First-principles data

According to r2SCAN+SOC, Hf<sub>2</sub>S<sub>4</sub>Te<sub>2</sub>V [Cm] has a magnetization M of 0.16 μ_B/atom.